We ran HSE on ZnIn2GeAs4 [I-42m, tetragonal] and found that its mean atomic volume is 25.4 Å^3/atom.
We ran PET-OMat-S+D3(BJ) (machine-learned potential) on Ga4AlAsN6 [R3, rhombohedral] and found that its mean atomic volume is 11.9 Å^3/atom.